| Crystal | Space group | Method | Remark | Result |
|---|---|---|---|---|
| Zr2AgZn | P4/mmm, no. 123 | r²SCAN | without LO-TO splitting | top optical phonon 183 cm-1 |
| Rb2PtO2 | Immm | RPA@r²SCAN | - | energy of formation -1.17 eV/atom |